Relaxed structures from a DFT study of N on O's site next to N on O's site in HfZrO4 (Pc)

They can include metastable forms and reference structures, such as a clean host or a free molecule. Learned potentials proposed many of the starting structures, and made any amorphous part.

A periodic cell (Hf24N2O94Zr24, charge +3, net moment 1 μB), relaxed in r2SCAN:
144
Lattice="-5.2808 -10.1022 5.078 -5.2348 5.0511 -10.1561 5.2962 -5.0511 -10.1561" pbc="T T T"
Zr -0.086 -1.197 -17.777
O -1.331 -4.846 -16.501
O -1.293 0.254 -16.474
O -0.665 -2.162 -15.927
Hf -2.369 -6.213 -15.257
Hf 0.227 -3.875 -15.23
Hf -2.401 -1.169 -15.234
O -3.764 -5.211 -14.017
O -1.172 -4.85 -13.964
O -3.815 -0.147 -13.967
O -1.154 0.166 -13.929
O -4.484 -7.992 -13.473
O -4.514 -2.85 -13.455
O -1.915 -7.218 -13.435
O 0.718 -2.893 -13.416
O -1.922 -2.152 -13.399
Zr -5.211 -6.236 -12.952
Zr -2.719 -8.946 -12.713
Zr -0.135 -6.241 -12.695
Zr 2.481 -3.867 -12.701
Zr -2.757 -3.836 -12.673
Zr -0.116 -1.223 -12.648
Zr -2.748 1.093 -12.627
O -4.192 -5.168 -11.457
O -3.936 -10.351 -11.406
O -1.352 -9.906 -11.417
O 1.229 -5.237 -11.414
O -1.444 -4.894 -11.406
O 3.867 -4.863 -11.399
O -4.033 -0.214 -11.405
O -1.376 0.174 -11.376
N -6.548 -6.28 -11.14
O -6.062 -2.395 -11.005
O -3.4 -7.89 -10.909
O -0.716 -7.258 -10.859
N -5.951 -7.245 -10.863
O 1.933 -2.845 -10.876
O -0.706 -2.217 -10.869
O -3.34 2.174 -10.885
O -3.322 -2.845 -10.831
Hf 0.206 -8.937 -10.154
Hf 0.194 -3.891 -10.154
Hf -2.388 -11.308 -10.144
Hf -4.96 -9.113 -10.094
Hf -2.436 -6.264 -10.139
Hf 2.817 -6.247 -10.146
Hf -2.407 -1.18 -10.105
Hf -5.063 1.163 -10.133
Hf -5.004 -3.799 -10.03
O -6.563 -4.926 -9.071
O -3.801 -10.32 -8.866
O -1.183 -9.904 -8.865
O 1.445 -5.253 -8.906
O -3.815 -5.236 -8.89
O -1.18 -4.868 -8.887
O 4.095 -4.891 -8.895
O -3.804 -0.191 -8.878
O -6.445 0.178 -8.892
O -1.157 0.184 -8.865
O -4.529 -7.922 -8.384
O 0.747 -2.876 -8.366
O -7.127 -2.182 -8.381
O -1.912 -12.271 -8.32
O 0.722 -7.936 -8.346
O -1.92 -7.225 -8.342
O 3.357 -7.218 -8.335
O -4.52 -2.87 -8.298
O -1.887 -2.169 -8.316
O -4.545 2.149 -8.325
O -7.132 -7.285 -8.219
Zr 2.508 -3.894 -7.667
Zr -0.135 -11.258 -7.58
Zr -2.752 -8.916 -7.571
Zr 2.496 -8.914 -7.617
Zr -5.382 -6.228 -7.625
Zr -0.123 -6.247 -7.635
Zr -2.724 -3.87 -7.595
Zr -8.041 -3.787 -7.585
Zr -0.096 -1.186 -7.582
Zr -5.38 -1.131 -7.595
Zr -2.741 1.191 -7.601
O 1.276 -5.283 -6.357
O -6.639 -4.857 -6.404
O -4.038 -10.28 -6.319
O 1.254 -10.264 -6.338
O -1.402 -9.903 -6.264
O -9.288 -5.257 -6.3
O -4.007 -5.238 -6.349
O -1.364 -4.86 -6.338
O -3.999 -0.191 -6.328
O -1.365 0.189 -6.322
O 1.919 -2.929 -5.869
O -3.344 -7.901 -5.789
O 1.934 -7.901 -5.788
O -5.948 -7.23 -5.78
O -0.714 -7.228 -5.808
O -3.312 -2.873 -5.772
O -8.598 -2.842 -5.81
O -5.961 -2.186 -5.807
O -0.679 -2.192 -5.783
O -3.318 2.17 -5.763
O -0.674 -12.266 -5.734
Hf 0.187 -14.011 -5.087
Hf -5.086 -8.929 -5.078
Hf 0.191 -8.873 -5.086
Hf -7.707 -6.23 -5.108
Hf -2.455 -6.214 -5.094
Hf -5.058 -3.867 -5.093
Hf 0.182 -3.932 -5.129
Hf -2.441 -1.171 -5.072
Hf -2.457 -11.3 -5.045
O -3.82 -10.282 -3.774
O -9.083 -5.27 -3.801
O -3.839 -5.244 -3.819
O -6.473 -4.85 -3.849
O -1.184 -4.832 -3.802
O -3.853 -0.211 -3.811
O -1.26 0.213 -3.796
O -1.196 -9.842 -3.668
O 0.878 -2.661 -3.48
O -1.852 -12.311 -3.3
O -4.549 -7.928 -3.258
O -7.182 -7.222 -3.282
O -1.955 -7.194 -3.299
O -4.57 -2.895 -3.259
O -1.912 -2.184 -3.254
Zr -0.175 -6.252 -2.554
Zr -5.432 -6.19 -2.56
Zr -2.879 -8.827 -2.541
Zr -2.792 -3.881 -2.53
Zr -0.246 -1.149 -2.483
O -4.038 -5.255 -1.262
O -3.993 -10.287 -1.17
O -1.407 -4.922 -1.245
O -3.381 -7.921 -0.72
O -5.99 -7.229 -0.744
O -3.362 -2.87 -0.717
O -0.739 -2.226 -0.727
Hf -5.141 -8.888 0.015
Hf -2.483 -6.227 0.002
Hf -2.982 -11.507 0.447
O -3.833 -5.23 1.259
O -4.031 -10.157 1.41
O -4.571 -7.842 1.794

A periodic cell (Hf24N2O94Zr24, charge +1, net moment 1 μB), relaxed in r2SCAN:
144
Lattice="-5.2808 -10.1022 5.078 -5.2348 5.0511 -10.1561 5.2962 -5.0511 -10.1561" pbc="T T T"
Zr -0.083 -1.204 -17.765
O -1.345 -4.859 -16.481
O -1.359 0.194 -16.478
O -0.678 -2.201 -15.96
Hf 0.251 -3.885 -15.272
Hf -2.391 -6.221 -15.225
Hf -2.402 -1.168 -15.239
O -3.769 -5.223 -13.962
O -3.794 -0.204 -13.966
O -1.189 0.231 -13.967
O -1.118 -4.813 -13.949
O -4.533 -7.905 -13.454
N 1.162 -2.66 -13.486
O -1.896 -7.195 -13.428
O -4.507 -2.87 -13.406
O -1.796 -2.19 -13.433
Zr -2.756 -8.89 -12.717
Zr -0.126 -6.252 -12.687
Zr -5.376 -6.216 -12.684
Zr -2.73 -3.864 -12.681
Zr -0.143 -1.096 -12.693
Zr -2.758 1.198 -12.7
Zr 2.551 -4.102 -12.552
O -4.03 -10.239 -11.447
O -1.376 -9.863 -11.431
O 1.239 -5.301 -11.369
O -4.004 -5.221 -11.414
O -1.372 -4.87 -11.405
O -3.991 -0.199 -11.422
O -1.361 0.211 -11.41
O 3.94 -4.965 -11.322
O -3.345 -7.877 -10.905
O -0.692 -7.258 -10.859
O -5.965 -7.2 -10.864
O -3.31 -2.855 -10.863
O -5.956 -2.19 -10.853
O -0.668 -2.192 -10.893
O -3.326 2.197 -10.887
O 1.978 -2.944 -10.747
Hf -2.534 -11.216 -10.278
Hf -5.08 -8.876 -10.157
Hf -2.425 -6.225 -10.156
Hf -5.06 -3.874 -10.155
Hf -2.413 -1.18 -10.156
Hf -5.055 1.142 -10.166
Hf 0.181 -8.954 -10.135
Hf 2.841 -6.296 -10.094
Hf 0.203 -3.873 -10.129
O -3.831 -10.156 -8.939
O -1.194 -10.106 -8.883
O 1.452 -5.268 -8.865
O -3.809 -5.239 -8.887
O -1.182 -4.88 -8.876
O 4.1 -4.878 -8.854
O -6.459 -4.843 -8.895
O -3.809 -0.212 -8.895
O -6.441 0.179 -8.885
O -1.168 0.181 -8.89
N -2.801 -12.422 -8.505
O -1.898 -7.266 -8.368
O -4.554 2.166 -8.397
O 0.693 -7.975 -8.311
O -4.562 -7.894 -8.326
O -7.203 -7.193 -8.333
O 3.349 -7.228 -8.31
O -4.56 -2.893 -8.329
O 0.7 -2.9 -8.304
O -7.217 -2.164 -8.321
O -1.914 -2.178 -8.346
Zr -2.765 -8.917 -7.605
Zr 2.517 -8.92 -7.602
Zr -5.409 -6.21 -7.616
Zr -0.126 -6.24 -7.609
Zr -8.053 -3.87 -7.615
Zr -2.764 -3.873 -7.612
Zr 2.506 -3.872 -7.614
Zr -5.401 -1.198 -7.618
Zr -0.133 -1.187 -7.604
Zr -2.767 1.178 -7.649
Zr -0.035 -11.228 -7.543
O -4.002 -10.31 -6.337
O 1.264 -10.272 -6.311
O -1.368 -9.922 -6.334
O -9.287 -5.231 -6.333
O -4.024 -5.24 -6.327
O 1.249 -5.247 -6.331
O -1.39 -4.871 -6.335
O -6.672 -4.84 -6.34
O -4.022 -0.189 -6.34
O -1.406 0.187 -6.324
O -3.407 2.241 -5.955
O -0.767 -12.359 -5.904
O -3.329 -7.919 -5.782
O 1.934 -7.905 -5.781
O -5.962 -7.229 -5.781
O -0.705 -7.236 -5.778
O -3.336 -2.862 -5.783
O 1.931 -2.858 -5.783
O -8.636 -2.818 -5.813
O -5.966 -2.189 -5.777
O -0.709 -2.194 -5.773
Hf 0.189 -13.993 -5.066
Hf -2.446 -11.3 -5.07
Hf -5.067 -8.916 -5.069
Hf -7.704 -6.228 -5.084
Hf -2.447 -6.221 -5.068
Hf -5.074 -3.88 -5.072
Hf 0.194 -3.889 -5.089
Hf -2.442 -1.189 -5.071
Hf 0.194 -8.895 -5.048
O -3.823 -10.296 -3.811
O -1.182 -9.924 -3.815
O -9.084 -5.227 -3.82
O -3.83 -5.249 -3.797
O -6.461 -4.858 -3.815
O -1.2 -4.858 -3.811
O -3.852 -0.22 -3.805
O -1.2 0.181 -3.774
O -1.918 -12.272 -3.261
O -4.573 -7.934 -3.251
O -7.197 -7.214 -3.276
O -1.924 -7.23 -3.26
O 0.693 -2.9 -3.27
O -4.57 -2.899 -3.247
O -1.949 -2.157 -3.23
Zr -2.787 -8.922 -2.533
Zr -5.426 -6.232 -2.53
Zr -0.151 -6.226 -2.535
Zr -2.788 -3.875 -2.522
Zr -0.128 -1.221 -2.52
O -4.048 -10.288 -1.256
O -1.412 -9.894 -1.261
O -1.414 -4.886 -1.261
O -4.057 -5.257 -1.236
O -3.382 -7.909 -0.7
O -6.063 -7.242 -0.693
O -3.367 -2.903 -0.671
O -0.734 -2.253 -0.716
Hf -2.475 -11.258 -0.001
Hf -5.127 -8.918 -0.009
Hf -2.464 -6.234 0.001
O -3.863 -10.271 1.269
O -3.822 -5.239 1.289
O -4.705 -7.914 1.81
